Simulation summary

Within DFT-r2SCAN, Pd8In2Bi (P4/mmm) is found to have an atomic volume of 17 Å³ per atom.
Sr8Mg2Ga (C2/m) was studied in DFT-r2SCAN, where its net spin moment equals 0.1 μ_B/atom.
Within r²SCAN + spin-orbit coupling, BiTiBO5 (C2/c) is found to have a hole-band spin splitting of 0.00 meV, a coefficient α of the SOC-induced valence-band spin splitting of 0.00 eV Å, an energy separation of the spin-split conduction bands of 0.00 meV and a conduction-band spin-splitting constant α of 0.00 eV Å.
Ti4RuS8 (C2/m) was studied in DFT-r2SCAN, where its ⟨ε2^inter⟩ (800–2500 nm) equals 16.
Within DFT-HSE06, HgTi2I6 (C2/m) is found to have a theoretical smallest valence-to-conduction band separation at the same k-point of 1.61 eV and a theoretical band gap in the presence of spin-orbit coupling of 1.36 eV.
Mg2Pt2In (C2/c) was studied in DFT-r2SCAN, where its mean atoms-in-molecules (AIM) basin volume for Mg equals 6.2 Å³, its mean atoms-in-molecules (AIM) basin volume for Pt equals 29.4 Å³ and its mean atoms-in-molecules (AIM) basin volume for In equals 21.5 Å³.
Within r²SCAN+U, GaVF4 (C2/c) is found to have a 300 K effective density of valence-band states NV of 3.1e+20 cm⁻³, a splitting between the top valence band and the next same-spin band of 0.00 eV and an energy distance to the opposite-spin VBM of 0.02 eV.
In3Sn2 (R-3m) was studied in DFT-r2SCAN, where its Sn 5p orbital occupancy per atom equals 2.3 and its occupied Sn 5p band centre relative to EF equals -3.36 eV.
GdLuCu2O2S2 (P4mm) was studied in DFT-r2SCAN, where its nearest-neighbour Lu–O distance equals 2.18 Å, its nearest-neighbour Gd–O distance equals 2.26 Å and its nearest-neighbour Cu–S distance equals 2.38 Å.
CaCu4Sn2 (I4/mcm) was studied in DFT-r2SCAN, where its Cu 3d orbital occupancy per atom equals 9.8, its occupied Cu 3d band centre relative to EF equals -3.39 eV, its Sn 5s orbital occupancy per atom equals 1.5, its occupied Sn 5s band centre relative to EF equals -8.06 eV, its Sn 5p orbital occupancy per atom equals 3.6 and its occupied Sn 5p band centre relative to EF equals -3.29 eV.
SrBiPaO2 (I4mm) was studied in DFT-r2SCAN, where its Pa 5f orbital occupancy per atom equals 1.6, its Pa 5f-band center vs. VBM (occupied states) equals -2.90 eV, its O 2p orbital occupancy per atom equals 4.7 and its O 2p-band center vs. VBM (occupied states) equals -5.46 eV.
Ca2CoTaO6 (P21/m) was studied in r²SCAN+U, where its b-axis hole effective mass equals 0.72 mₑ, its mh* (11° from c) equals 5.1 mₑ and its hole effective mass at 11° from the normal to the bc plane equals 10 mₑ.